Simulation summary

[HSE06-D3(BJ)//r2SCAN+rVV10] amorphous SiO2 with 4.1 OH per nm², etch step (*O)3Si(OH) + FNO(g) → (*O)3SiF + OH(NO)(g) (FNO replacing OH), at a site where one Si atom starts bonded to O at 1.59, O at 1.61, O at 1.64, O at 1.65 Å, 1.45 nm² cell (remark: not checked against measurements; one patch of a glass that a learned potential made; one site of one small amorphous model; the surface is metastable, as it has a lower form): pre-reaction adsorption energy, negative for a bound state = -0.40 eV, reaction energy at infinite separation of both reactants and products = -0.57 eV, reaction energy with products still adsorbed, relative to the separated reactants = -0.75 eV, energy of the desorbed gaseous product relative to its adsorbed state = 0.18 eV
[RPBE//r2SCAN+rVV10] bare Si(111)-(2×2) surface with adatoms, reaction GaCl3(g) → GaCl2* + Cl* (dissociative adsorption; GaCl2 goes to the Si rest atom and Cl to the Si adatom) at an adatom and the nearest rest atom (bare Si and bare Si), surface supercell of 1.54 nm² (remark: not checked against measurements): adsorption energy prior to reaction, negative for binding = -1.23 eV, energy change on going from the separated reactants to the product = -1.76 eV